Simulation summary

According to DFT-PBEsol, C2SiGe3 (space group Imm2) has a calculated band gap of 0.00 eV.